First-principles data

With r²SCAN+rVV10, without spin-orbit coupling, at 300 K, we obtain for α′-digallium trisulfide (Cc) an electron effective mass for density of states calculations of 0.28 mₑ and a hole density-of-states effective mass of 2.73 mₑ.
Calculations on Li$_{2}$CdCl$_{4}$ (Fd-3m) with r²SCAN+rVV10 yield an electron effective mass for density of states calculations of 0.44 mₑ, a hole density-of-states effective mass of 9.68 mₑ, a minimum energy separation to the next conduction band for states near the CBM of 0.57 eV, a minimum directional electron effective mass of 0.45 mₑ, a maximum directional electron effective mass of 0.45 mₑ and a splitting between the spin-up and spin-down conduction band minima of 0.00 eV.
With r²SCAN+rVV10, we obtain for Ge$_{2}$SiO$_{6}$ (C2/m) an electron effective mass for density of states calculations of 0.36 mₑ, a hole density-of-states effective mass of 4.59 mₑ, a minimum energy separation to the next conduction band for states near the CBM of 2.07 eV, a minimum directional electron effective mass of 0.31 mₑ, a maximum directional electron effective mass of 0.44 mₑ and a splitting between the spin-up and spin-down conduction band minima of 0.00 eV.
Calculations on AlSi2C2N (Cmc21) with r²SCAN, without spin-orbit coupling, at 300 K yield an electron effective mass for density of states calculations of 0.64 mₑ and a hole density-of-states effective mass of 1.46 mₑ.
Calculations on Cu$_{3}$Ga$_{2}$Al$_{9}$O$_{18}$ (P-1) with r2SCAN meta-GGA yield an electron effective mass for density of states calculations of 0.48 mₑ, a hole density-of-states effective mass of 12.48 mₑ, a minimum energy separation to the next conduction band for states near the CBM of 0.73 eV, a minimum directional electron effective mass of 0.40 mₑ, a maximum directional electron effective mass of 0.55 mₑ and a splitting between the spin-up and spin-down conduction band minima of 0.00 eV.
With r2SCAN meta-GGA, we obtain for carborundum (SiC) (P2$_{1}$) an electron effective mass for density of states calculations of 0.66 mₑ, a hole density-of-states effective mass of 1.12 mₑ, a minimum energy separation to the next conduction band for states near the CBM of 0.15 eV, a minimum directional electron effective mass of 0.30 mₑ, a maximum directional electron effective mass of 0.58 mₑ and a splitting between the spin-up and spin-down conduction band minima of 0.00 eV. Measurements on SiC (alpha, wurtzite, P63mc) find an electron mass of 0.6 m_e (300 K).
With r²SCAN+rVV10, we obtain for Li$_{2}$HgCl$_{4}$ (Fd-3m) an electron effective mass for density of states calculations of 0.38 mₑ, a hole density-of-states effective mass of 7.77 mₑ, a minimum energy separation to the next conduction band for states near the CBM of 0.30 eV, a minimum directional electron effective mass of 0.39 mₑ, a maximum directional electron effective mass of 0.39 mₑ and a splitting between the spin-up and spin-down conduction band minima of 0.00 eV.
With a calculation of effective masses (r²SCAN on HSE06's structure, without spin-orbit coupling), we obtain for LiZn2BS4 (Pnma) an electron effective mass for density of states calculations of 0.91 mₑ, a hole density-of-states effective mass of 2.26 mₑ, a ⟨m$_{h}$*⟩ of 1.20 mₑ, a minimum energy separation to the next conduction band for states near the CBM of 0.30 eV, a minimum directional electron effective mass of 0.43 mₑ and a maximum directional electron effective mass of 0.75 mₑ.
With r²SCAN+rVV10, we obtain for Ge7SiO16 (Cmmm) an electron effective mass for density of states calculations of 0.30 mₑ, a hole density-of-states effective mass of 1.53 mₑ, a minimum energy separation to the next conduction band for states near the CBM of 2.02 eV, a minimum directional electron effective mass of 0.26 mₑ, a maximum directional electron effective mass of 0.33 mₑ and a splitting between the spin-up and spin-down conduction band minima of 0.00 eV.
Calculations on burnt lime (CaO) with r²SCAN+rVV10 yield an electron effective mass for density of states calculations of 1.32 mₑ, a hole density-of-states effective mass of 3.40 mₑ, a minimum energy separation to the next conduction band for states near the CBM of 4.54 eV, a minimum directional electron effective mass of 0.57 mₑ, a maximum directional electron effective mass of 0.57 mₑ and a splitting between the spin-up and spin-down conduction band minima of 0.00 eV. Experimentally, CaO (phase not stated) has an electron mass of 0.68 m_e (700 to 800 K, polaron, Hall mobility).
Calculations on SrPr$_{2}$Lu$_{2}$O$_{7}$ (P2$_{1}$) with r²SCAN, without spin-orbit coupling, at 300 K yield an electron effective mass for density of states calculations of 2.48 mₑ and a hole density-of-states effective mass of 3.20 mₑ.
With r²SCAN, at 300 K, we obtain for NaDyO$_{2}$ (R-3m) an electron effective mass for density of states calculations of 0.45 mₑ and a hole density-of-states effective mass of 9.06 mₑ.
Calculations on Ca$_{3}$MgCdO$_{5}$ (Cm) with r²SCAN, without spin-orbit coupling, at 300 K yield an electron effective mass for density of states calculations of 0.39 mₑ and a hole density-of-states effective mass of 7.38 mₑ.
With r²SCAN+rVV10, we obtain for CsTbMgTe3 (Cmcm) an electron effective mass for density of states calculations of 0.75 mₑ, a hole density-of-states effective mass of 0.91 mₑ, a minimum energy separation to the next conduction band for states near the CBM of 0.20 eV, a minimum directional electron effective mass of 0.24 mₑ, a maximum directional electron effective mass of 1.56 mₑ and a splitting between the spin-up and spin-down conduction band minima of 0.00 eV.
With r2SCAN meta-GGA, we obtain for LiZn$_{2}$Be$_{2}$AlS$_{6}$ (Pna2$_{1}$) an electron effective mass for density of states calculations of 1.66 mₑ, a hole density-of-states effective mass of 2.09 mₑ, a minimum energy separation to the next conduction band for states near the CBM of 0.00 eV, a minimum directional electron effective mass of 0.36 mₑ, a maximum directional electron effective mass of 2.77 mₑ and a splitting between the spin-up and spin-down conduction band minima of 0.00 eV.
With r2SCAN meta-GGA, we obtain for Li$_{3}$Cu$_{2}$Al$_{5}$S$_{10}$ (P2$_{1}$) an electron effective mass for density of states calculations of 0.35 mₑ, a hole density-of-states effective mass of 7.22 mₑ, a minimum energy separation to the next conduction band for states near the CBM of 0.26 eV, a minimum directional electron effective mass of 0.30 mₑ, a maximum directional electron effective mass of 0.47 mₑ and a splitting between the spin-up and spin-down conduction band minima of 0.00 eV.
With r²SCAN+rVV10, we obtain for BeGa2O4 (R-3) an electron effective mass for density of states calculations of 0.38 mₑ, a hole density-of-states effective mass of 10.53 mₑ, a minimum energy separation to the next conduction band for states near the CBM of 2.49 eV, a minimum directional electron effective mass of 0.37 mₑ, a maximum directional electron effective mass of 0.39 mₑ and a splitting between the spin-up and spin-down conduction band minima of 0.00 eV.
Calculations on KLiMgTe2 (I-4m2) with r2SCAN meta-GGA yield an electron effective mass for density of states calculations of 0.43 mₑ, a hole density-of-states effective mass of 2.25 mₑ, an averaged hole mass from the r2SCAN meta-GGA of 0.75 mₑ, a minimum energy separation to the next conduction band for states near the CBM of 0.42 eV, a minimum directional electron effective mass of 0.29 mₑ and a maximum directional electron effective mass of 0.41 mₑ.